Co2N (Pnnm) was studied in MS0 (remark: doubtful: it relaxed to a cell whose proportions differ from the given one's by over 8%), where its calculated energy band gap equals 0.00 eV.